Computed values

- vacuum-separated HfO2 (001) slab containing 6 cation planes and constructed from the non-centrosymmetric orthorhombic structure (space group Pca2_1), polar axis c, 1×2 cell, with 2 × (OH⁻ added on the positive face and H⁺ added on the negative face), doped with 1 Be for Hf and 1 O vacancy per 52 Å² cell, dopants in the outermost cation layer at the polarization's negative face: PBEsol on r2SCAN+rVV10 geometries (remark: not checked against measurements; includes a lasting rearrangement of the host; sensitive to the arrangement of H) doping-induced change in the vacuum level difference (positive polar surface minus negative polar surface) -0.33 eV
- vacuum-separated HfO2 (001) slab containing 6 cation planes and constructed from the non-centrosymmetric orthorhombic structure (space group Pca2_1), polar axis c, 1×2 cell, with 2 × (OH⁻ added on the positive face and H⁺ added on the negative face), doped with 1 Zr for Hf per 52 Å² cell, dopants in the middle layers: r2SCAN on r2SCAN+rVV10 geometries (remark: not checked against measurements; sensitive to the arrangement of H; its sign can depend on which middle layer the dopants took) doping-induced change in the vacuum level difference (positive polar surface minus negative polar surface) 0.01 eV
- vacuum-separated Hf0.5Zr0.5O2 (100) slab containing 6 cation planes and constructed from the non-centrosymmetric orthorhombic structure (space group Pca2_1), polar axis c, Hf and Zr in alternate planes, 1×2 cell, bare, doped with 1 Si for Hf per 51 Å² cell, dopants in the middle layers: r2SCAN on r2SCAN+rVV10 geometries (remark: not checked against measurements; includes the doped film's leaving its phase; its sign can depend on which middle layer the dopants took) doping-induced shift in the vacuum-level offset (high-E_vac side minus low-E_vac side, as assigned before doping) -0.04 eV